Computed values

crystal; symmetry; system; theory; remark; result
titanium disilicide; Cmcm; Si-site Re, lowest-energy inequivalent site; r2SCAN; not checked against measurements; heat of solution of rhenium (references: bulk Re and bulk Si) 1.27 eV
clean AlN(10-10); -; ordered monolayer of the alcohol C4H10O (R-OH → RO* + H*, R = butyl, H* on a surface anion); rev-vdW-DF2; this kind of calculation missed its lab check; most stable coverage by energy per molecule (among 2.59, 3.24 and 4.32) 3.24 molecules/nm²
amorphous multicomponent oxide with In, Ga and Zn cations in a mole ratio of 1:2:1; -; pristine; LAK ΔSCF on r2SCAN geometries; "such values missed their lab check; a learned potential made the glass"; "mean O 1s minus Ga 2p BE difference, change relative to crystalline β-Ga2O3 (average of 8 quenched samples) -0.22 eV; change in the average O 1s minus Ga 2p core-level binding-energy separation with respect to crystalline β-Ga2O3, lowest value among 8 quenched samples -0.27 eV; ΔΔE_B(O 1s − Ga 2p), atom-averaged, relative to crystalline β-Ga2O3, highest of 8 quenched samples -0.16 eV; 1σ of Δ⟨E_B(O 1s) − E_B(Ga 2p)⟩ over 8 quenched samples 0.04 eV; Δ(mean ΔBE O 1s − In 3d) vs crystalline In2O3, mean of 8 quenched samples 0.20 eV; change in the mean O 1s − In 3d binding-energy difference relative to crystalline In2O3, lowest of 8 quenched samples 0.07 eV"
bare Ag(111); -; ordered monolayer of the phosphonic acid C11H25O3P (R-PO(OH)2 → RPO3H* + ½ H2, R = undecyl), 4.63 molecules per nm², 1 per cell; r2SCAN+rVV10 on rev-vdW-DF2 geometries; not checked against measurements; "reaction energy per molecule relative to the uncoated surface and gas-phase molecules (negative = favorable) -2.21 eV; φ (uncoated substrate) 4.53 eV"